DFT results

Calculations on rhombohedral SrCu$_{2}$Sn in R$\bar{3}$m with r2SCAN yield an electronic density of states near the Fermi level (within about 0.2 eV) of 0.271 states/eV per atom and an average band velocity magnitude at E$_{F}$ of 7.596 10⁵ m/s.
Calculations on a (10$\bar{1}$0) slab of hexagonal Sc$_{6}$PtSe$_{2}$ in P$\bar{6}$2m (film thickness 12.9 Å) with optB88-vdW yield a work function of 3.35 eV.
With r2SCAN, we obtain for cubic Sr$_{6}$ZrO$_{8}$ in Fm$\bar{3}$m an E$_{f}$ of -3.20 eV/atom.
Calculations on a two-dimensional (2D) nanosheet of trigonal HfSTe in P3m1 (2 ML) with optB86b-vdW yield a work function of 4.80 eV.
With optB86b-vdW, we obtain for hexagonal HfCoSn in P$\bar{6}$2c an electronic density of states near the Fermi level (within about 0.4 eV) of 0.456 states/eV per atom.
Calculations on LaCuS2 in R-3m with HSE06 yield a median optical excitation energy of 6.606 eV.
With r²SCAN+D3(BJ)-ATM, we obtain for a (110) slab of tetragonal Y$_{5}$SnS$_{4}$ in I4/m (film thickness 12.5 Å) a work function of 2.14 eV.
With PBEsol, we obtain for TiPtPd2 in P4/mmm an average volume per atom of 14.6 Å^3/atom.
With r2SCAN, we obtain for Hf3P in I-4 an average volume per atom of 19.0 Å^3/atom.
Calculations on a neutral Pt antisite on the Rh site in tetragonal Rh$_{2}$Pt in I4/mmm (supercell of 27 atoms) with HSE06 yield an electronic density of states near the Fermi level (within about 0.4 eV) of 1.060 states/eV per atom.
Calculations on a (010) slab of monoclinic LaO$_{2}$ in C2/m (film thickness 8.2 Å) with PBEsol yield an electron affinity χ of 1.06 eV.
Calculations on a neutral Au vacancy (site 2 of 2) in MnPd12Au3 in P4/mmm (32-atom cell, from the pure elements) with PBEsol yield a formation energy of 1.64 eV.